Simulation summary

Crystal & Symmetry & Theory & Result \\
\hline
Mn6Ta3ZrHf2 & Cmmm & r²SCAN & net magnetization 0.14 μB/atom \\
NiWTi2 & P4/mmm & PET-OMat-S (machine-learned potential) & softest optical mode frequency at q = 0 (negative if unstable) 141.5 1/cm \\